First-principles data

O at the Cu/TaN coincidence phase boundary, (111) plane of Cu against the N-terminated (0001) plane of WC-type TaN, 1 solute per 0.66 nm², 4:3 surface unit cell match, twist angle 30°, TaN strain -0.6% and -0.6%; r²SCAN (remark: this method missed its lab check; an idealized interface, with no sites tried inside the TaN; the fracture surfaces are metastable; the host has moments that may be an artifact); Rice-Wang embrittlement energy per solute atom, signed negative for embrittlers and positive for cohesion enhancers, solute ending up on the Cu fracture surface -1.62 eV; segregation-induced change in ideal work of fracture per unit area, solute ending up on the Cu fracture surface -0.39 J/m²
theta-Al2O3 (C2/m), vacancy of Al, charge +1, spin 1, on the Al site with 4 O at a mean 1.77 Å, about C1 symmetry, nucleus: O with 1 O at 1.32 Å and 1 Al at 1.90 Å, 5.46 Å from the atom with the most spin; HSE (remark: the state is in doubt); ¹⁷O Fermi contact term -18.4 MHz; axial component of the ¹⁷O hyperfine tensor, (A∥ − A_iso)/2 -32.1 MHz; electric quadrupole interaction constant eQV_zz/h of O-17 -14.5 MHz; EFG asymmetry parameter η 0.57; net unpaired spin inside the atomic Voronoi polyhedron 0.353 electrons; s-projected spin magnetization within the atom's PAW sphere 0.007 electrons
one Au atom on a free-standing octahedral (1T) TiS₂ monolayer missing one S atom from its upper face; HSE06+rVV10 on r²SCAN+rVV10 geometries (remark: the same calculation in r2SCAN+rVV10 missed its lab check); E_bind at the most favourable binding site, free-atom reference, positive when bound 3.00 eV; E_TS (through-sheet penetration, free atom = 0) -0.57 eV; energy at the most stable site relative to an adatom on the pristine sheet -1.52 eV; ΔE_TS for passing through the sheet (ref. adatom on pristine sheet) 0.92 eV
amorphous InGaZnO4 (cooled at 3 K/ps), In atom (bonded to 6 O at 2.09 to 2.31 Å), defect-free, quenched sample 2; r²SCAN with semicore states (remark: such values missed their lab check, which had only other elements; a learned potential made the glass); ¹¹⁵In C_Q -191 MHz
β-Si3N4(0001) with 6.0 NH2 and 6.0 NH per nm², N atom (in F5H5HfN3W; bonded to 3 H and Hf; donating an H bond to F, donating an H bond to N) of the adsorbed product of the step Hf-N-H* + WF6 → Hf-N-WF5* + HF (earlier: HfCl4 binds at N-H and loses Cl as HCl, then NH3 replaces the grafted group's Cl with NH2, releasing HCl (three times)), coverage 0.67 per nm²; HSE06 ΔSCF on r²SCAN+rVV10 geometries (remark: its lab check passed, but had no case like this; the product may have lower forms); N 1s XPS peak position on a binding-energy scale zeroed at the adsorbate-free surface's vacuum level and calibrated with one measured line 404.00 eV; ΔBE(N 1s) vs. the substrate peak 3.56 eV
gas-phase dissociation nPrCOOH → CH3CH2CHC(O)OH + H, parent molecule: butyric acid; ωB97M-V//ωB97X-D3(BJ) (remark: not checked against measurements); bond strength (BDE, 0 K) 3.95 eV
gaseous GeHMe, name: hydrido(methyl)germanium; CCSD(T)//ωB97X-D3(BJ) (remark: not checked against measurements); vertical ionization potential 8.88 eV; IE_ad 8.46 eV; electron affinity (vertical) 0.70 eV; EA_adiab 0.77 eV; E(neutral) − E(anion) at the anion's equilibrium geometry 0.79 eV
non-crystalline In–Ga–Zn oxide with [In]:[Ga]:[Zn] = 5:1:6, Zn atom (neighbours O at 1.90, 1.92 and 1.92 Å; nearest metal In at 2.73 Å; 1.96 Å from the defect) at an O vacancy (charge +1; the missing O was bonded to 2 In and 2 Zn; nearest metals Zn at 2.0 Å, In at 2.0 Å, In at 2.1 Å, Zn at 2.2 Å and Zn at 3.1 Å); HSE06 on r²SCAN geometries (remark: not checked against measurements; a learned potential made the glass; it may ionize in a larger cell; the isotropic part lacks core polarization; this form is never the stable one in HSE06); zinc-67 isotropic hyperfine constant 162 MHz; ⁶⁷Zn hyperfine principal value (smallest in magnitude) 152 MHz; intermediate-magnitude ⁶⁷Zn A-tensor principal component 153 MHz; zinc-67 principal hyperfine parameter A of largest magnitude 181 MHz
an N dangling bond (backed by two Si and one Ga) near the interface of Si3N4 on the polar faces of GaN, 1.5 Å into the amorphous Si3N4 from interface 1, the Ga face, (0001), of GaN against Si3N4, total charge 0, reaction: N-H + H′2 → N-H′ + HH′; HISS (remark: one path at one site in one model; not checked against measurements); IS energy vs. isolated neutral passivated site + H₂(g) 0.83 eV; TS energy vs. isolated neutral passivated site + H₂(g) 2.42 eV; product-state energy referenced to the isolated neutral passivated defect and gaseous H₂ 0.83 eV
OH⁻ + CrO₂ fragmentation channel in DEA to gaseous CrO₂(OH); r²SCAN-D4//ωB97X-D3(BJ) (remark: not checked against measurements; the double hybrid and the other functionals disagree); thermochemical threshold at 0 K 2.77 eV
Sc-doped, O-deficient tetragonal HfO₂ (P42/nmc) with Sc on 6.25% of cation sites and compensating vacancies on 1.56% of O sites, in-plane cell vectors of the polar phase's (111) plane scaled by +1% biaxial strain, own orientation of lowest energy, one special quasi-random Hf₃₀Sc₂O₆₃ cell; DFT-LDA (remark: not checked against measurements; the tetragonal cell is distorted, and is tetragonal only on average); average high-frequency dielectric constant ε_∞ 5.12
rhodium metal (Fm-3m), isolated 3.04 nm thick (100) slab, 16-monolayer film, J ∥ [011], 300 K; PBEsol + non-self-consistent spin-orbit coupling on rescaled r²SCAN geometries (remark: not checked against measurements); ballistic electrical conductance per unit width with a rigid -0.2 eV shift of the Fermi level 65.2 G₀/nm; ballistic electrical conductance per unit width with a rigid -0.1 eV shift of the Fermi level 66.2 G₀/nm; ballistic electrical conductance per unit width with a rigid +0.1 eV shift of the Fermi level 67.0 G₀/nm; ballistic electrical conductance per unit width with a rigid +0.2 eV shift of the Fermi level 68.4 G₀/nm
ClF₃ on an otherwise clean Ru(0001) surface, coverage 0.99 per nm², reacted: split into Cl (on Ru) and 3 × F (on Ru), 3 Cl-F bonds opened; rev-vdW-DF2; shortest Cl_ads–Ru_surf bond distance 2.46 Å
non-crystalline In–Ga–Zn oxide with [In]:[Ga]:[Zn] = 2:3:1, O atom (bonded to 1 In and 2 Ga; 2.40 Å from the defect) at an O vacancy holding two H (charge 0; as two H on metals; the missing O was bonded to 2 In, 1 Ga and 1 Zn; nearest metals In at 1.8 Å, Ga at 2.1 Å, Zn at 2.4 Å, In at 2.4 Å and In at 3.4 Å); LAK on r²SCAN geometries (remark: such values missed their lab check; a learned potential made the glass); ¹⁷O NMR quadrupolar coupling parameter C_Q 4.54 MHz
ScZn2 (P63/mmc); optB88-vdW//rev-vdW-DF2 (remark: not checked against measurements); heat of formation at 298 K from harmonic phonons -0.356 eV/atom
hydrolytic cleavage of the silicon–oxygen bond of the SiO₂ model compound SiF₃-OSiH₃ facilitated by aqueous H₃PO₄, 3 additional explicit water molecules, 1 M etchant, associative mechanism; LC-ωPBE-D3(BJ)/SMD//B3LYP-D4 (remark: this method missed its lab check); effective activation Gibbs energy at 25 °C (maximum rise above the lowest preceding minimum, reactants included) 52.9 kJ/mol; log₁₀(k_TST/s⁻¹) per bond (25 °C, [etchant] = 1 M) 3.5
an extra H atom in amorphous WN, in one cell, at the most stable site, with nearby atoms N 1.03, N 2.32, N 2.38 Å away; r²SCAN (remark: a learned potential made the glass); H net atomic charge (Bader partitioning) 0.43 e; approximate V̄_H per atom 0.9 Å³; maximum atomic displacement in the host (occurring for N) 0.27 Å
IrLi (P-6m2), DFT-r2SCAN optimised crystal structure; PBEsol + Boltzmann transport with a constant mean free path (remark: not checked against measurements); transverse orbital magnetoresistance Δρ/ρ at Bλ = 100 T nm (averaged over three axes) 0.33 %; transverse orbital magnetoresistance Δρ/ρ at Bλ = 1000 T nm (averaged over three axes) 14 %; longitudinal orbital magnetoresistance Δρ/ρ at Bℓ = 100 T nm, averaged over three axes 0.12 %; longitudinal orbital magnetoresistance Δρ/ρ at Bℓ = 1000 T nm, averaged over three axes 0.97 %
Si₃Ge (P-4m2) with a substitutional Ga concentration of 7.5×10²⁰/cm³ (2.08% of Si lattice sites), ordered alloy, periodic array of neutral dopants, site beside 2 Si and 2 Ge, at the undoped r2SCAN lattice, site symmetry mm2; r²SCAN (remark: not checked against measurements; another form is close in energy, and other methods may prefer it); lattice strain parallel to c on releasing the cell constraint 0.119 %; strain normal to the c axis if the cell were allowed to relax 0.043 %; (Δa/a)/N_dopant 0.91 Å³; calculated bandgap shift caused solely by the dopants' lattice strain 0.001 eV
nitrogen vacancy near the Si₂N₂O/Si(001) interface, 0.4 Å deep on the Si side of interface 2, 3 Si bonds at the site; HSE (remark: one site in one model; this method missed its lab check); effective correlation energy U_eff at charge state 0 -0.39 eV
Cu₂O(100) with a bridging OH density of 5.6 nm⁻², as a model of the native oxide on Cu, H2O adsorbed on a full inhibitor layer of acetylacetone (enol) (bound by Hacac + OH* → C5H7O2* + H2O; 2.8 per nm²), 1.43 nm² supercell; r²SCAN+rVV10 (remark: this method missed its lab check on layers' densities and losses); molecular adsorption energy (negative if bound) -0.54 eV
4H-silicon carbide (P6₃mc), oxygen-for-carbon substitution (OC), C site with quasi-cubic stacking, spin magnetic moments of 1 μB in the +1 charge state and 0 μB in the 0 charge state, with the +1 state in a metastable atomic configuration; DD-r²SCAN + one-dimensional multiphonon theory with HSE06 coupling (remark: such values missed their lab check badly, and real capture can be far faster); direct multiphonon-emission cross section for valence-band hole capture at 300 K, q = 0 1.4e-17 cm²
an extra H atom in amorphous Cu50Zr50, in one cell, at the most stable site, with nearby atoms Zr 2.04, Zr 2.08, Zr 2.11, Zr 2.11 Å away, without zero-point energy; r²SCAN (remark: this method missed its lab check on diffusion barriers; a learned potential made the glass); absorption energy per atom at the most stable site relative to H₂ gas -1.03 eV
ferroelectric lithium tantalate, interstitial ruthenium (Ruᵢ), atoms exchanged with reservoirs of the pure elements; r²SCAN with HSE06 band edges (remark: a lower state may be missing; not checked against measurements); defect formation enthalpy with the Fermi energy at midgap 1.59 eV; thermodynamically stable charge state at E_F = E_VBM + E_g/2 3 e